{"formula": "Mo₂ZnO₄", "sg": "Fd-3m", "case": "(111) slab, terminated by half a plane of Mo over Zn, from the bulk band edges", "xc": "hybrid DFT (HSE06)", "valence band maximum below the vacuum level [eV]": 3.7}
{"formula": "Sr(N3)2", "sg": "Fddd", "case": "(010) surface, ending in 2 N over SrN2", "xc": "DFT (r2SCAN)", "Δz of surface N (positive away from the slab center) [Å]": -0.07}
{"formula": "8H-silicon carbide", "case": "(10-10) slab, terminated by SiC (out of Si₃C₃) over Si₂C₂ (out of Si₃C₃) and Si₂C₂", "xc": "DFT (r2SCAN)", "Δz of surface Si (positive away from the slab center) [Å]": -0.19, "Δz of surface C (positive away from the slab center) [Å]": -0.15}
{"formula": "Sc₀.₅Co₀.₅Pt₃", "sg": "Pm-3m", "case": "disordered solid solution", "xc": "DFT (r2SCAN)", "average magnitude of the local Co spin moment (atomic spheres) [Bohr magnetons]": 2.34, "average magnitude of the local Pt spin moment (atomic spheres) [Bohr magnetons]": 0.16}